{"formula": "hexagonal Au₃Cu₂Zn₃", "sg": "P6̄2m", "xc": "GGA-PBEsol", "volume [Å³ per atom]": 15}